formula; symmetry; system; functional; remark; result; experiment
Ge1 Ni2 Si1; Pmc21; (010)-plane biaxial strain: -0.5%; DFT-PBE; -; "longest distance from Si to its first shell of neighbours 2.763 Å; strain normal to the (010) plane 0.490 %"; -
In3Al3P2As4; Cm; +0.8% biaxial strain in the (010) plane; DFT-PBEsol; -; "longest distance from As to its first shell of neighbours 2.638 Å; strain normal to the (010) plane -0.526 %"; -
K2 Nb1 O6 Ta1; Pm; -; DFT-PBEsol; -; formation energy -2.67 eV per atom; -
Pb2 S1 Se1; R-3m; -; PW91; doubtful: it includes the strain energy of another functional's geometry; energy relative to the R3m structure -224.9 meV/atom; -
Hf1 N5 Ti2 V2; R3m; (0001)-plane biaxial strain: -1.6%; GFN1-xTB (tight binding); doubtful: it relaxed to a cell whose proportions differ from the given one's by over 8%; volume 8.6 Å³ per atom; -
Sb1 Sc1 Se1 Te2; -; atomically thin sheet; DFT-HSE06; -; electron affinity 4.00 eV; -
Ga2B2N3As; Pmm2; at 4 GPa; DFT (LDA); -; mean electron effective mass 0.42 electron masses; -
TiSiO4; P2; +1.5% uniaxial strain along [001]; SevenNet-l3i5 (machine-learned potential); without LO-TO splitting; highest zone-center phonon frequency 1097 cm⁻¹; -
Al1 N2 Y1; P3m1; -; DFT-PBE; -; hole mass (harmonic mean over directions) 1.992 m_e; -
WC-type niobium(III) nitride; -; +3% [1-100] uniaxial strain; DFT-PBEsol; -; "lattice constant a 2.994 Å; lattice constant c 2.845 Å; density 8.200 g/cm³; mean distance to the nearest neighbour 2.216 Å; shortest distance from N to its first shell of neighbours 2.216 Å; longest distance from N to its first shell of neighbours 2.245 Å"; "unstrained NbN (WC type, P-6m2): a = 2.95 Å (Nb-rich limit of homogeneity range); unstrained NbN (fcc, Fm-3m): density = 8.4 g/cm³ (298 K)"
Mo2 Se3 Te1; P3m1; (0001)-plane biaxial strain: +1.2%; PBE+D2; -; hole mass (harmonic mean over directions) 0.972 m_e; -
Cl1 F1 Ti1; P63/mmc; -; DFT-HSE06; -; calculated band gap 0.00 eV; -
Co1 H1 Se2; Cmcm; -; DFT-r2SCAN; -; "lattice constant a 3.564 Å; lattice constant b 15.51 Å; lattice constant c 4.756 Å; density 5.507 g/cm³; mean distance to the nearest neighbour 2.059 Å; shortest distance from H to its first shell of neighbours 1.750 Å"; -
In4As3Sb; Pc; -; DFT-PBEsol; -; energy relative to the I-42m order 1.043 meV/atom; -
Al1 Ga2 In3 P6; P31m; -; DFT (LDA); -; volume 22.1 Å³ per atom; -
Mn3Co3GaSn; P4mm; -; optB86b-vdW; -; "density of states within about 0.2 eV of the Fermi level 1.064 states/eV per atom; spin polarisation near the Fermi level -7.58 %; largest spin moment on one atom 2.669 μB"; -
Al4 As3 Sb1; Cm; -; r2SCAN+D4; -; mean electron effective mass 0.25 electron masses; -
κ-Fe3AlC; Pm-3m; -; DFT (LDA); doubtful: it includes the strain energy of another functional's geometry; formation energy -0.29 eV per atom; -
B2 C1 Ge1 Pb1; Ima2; P = 12 GPa; DFT-PBEsol; -; volume 13.7 Å³ per atom; -
Mo2 Te8 Ti1 W1; Pm; -; PET-MAD-S 1.6 (machine-learned potential); doubtful: it includes the strain energy of another functional's geometry; formation energy -0.30 eV per atom; -
CsKBr2; P-3m1; -; DFT-PBEsol; -; "lattice constant a 4.725 Å; lattice constant c 8.398 Å; density 3.394 g/cm³; mean distance to the nearest neighbour 3.386 Å; shortest distance from K to its first shell of neighbours 3.326 Å; longest distance from K to its first shell of neighbours 3.326 Å"; -
rock-salt rubidium bromide; -; (110)-plane biaxial strain: -1.5%; DFT-PBE; -; mean electron effective mass 0.38 electron masses; -
Co2NiGe6; P-3m1; -; DFT-PBEsol; doubtful; density of states within about 0.2 eV of the Fermi level 0.281 states/eV per atom; -
perovskite-type RbNbO3; Amm2; -1.5% biaxial strain in the (001) plane; DFT-HSE06; -; calculated band gap 3.53 eV; -
alpha-elemental iron; -; (001)-plane biaxial strain: -1.5%; DFT-PBE; -; net magnetic moment 2.16 μB per atom; unstrained Fe (bcc, Im-3m): saturation moment per atom = 2.2 μB (0 K)
Ag1 I3 Rb2; P-3m1; lattice parameters set to K2AgI3 values; HSE06@PBE; -; calculated smallest direct gap 3.715 eV; -
Re1 Se1 Te1; -; atomically thin sheet; DFT-PBEsol; doubtful; work function 3.49 eV; -
Pb6 S2 Se1 Te3; P31m; -; HSEsol; -; calculated band gap 1.33 eV; -
Ba3 Cr1 O6 Sr1; C2/c; -; PBE+U; -; largest spin moment on one atom 2.130 μB; -
Al1 Ga1 In2 O6; P-6m2; -; optB88-vdW; -; mean electron effective mass 0.24 electron masses; -
O6 Pb2 Sn1 Zr1; Cm; -; SevenNet-l3i5 (machine-learned potential); -; "shear modulus (Hill average) 55.29 GPa; Young's modulus (Hill average) 142.1 GPa; Poisson's ratio (Hill average) 0.285; longitudinal speed of sound in a polycrystal 4.779 km/s; transverse speed of sound in a polycrystal 2.622 km/s; elastic Debye temperature 353.9 K"; -
Ca2 Cu6 P5; I4/mmm; (001)-plane biaxial strain: +1%; PBE+D3(BJ); -; density of states within about 0.4 eV of the Fermi level 0.203 states/eV per atom; -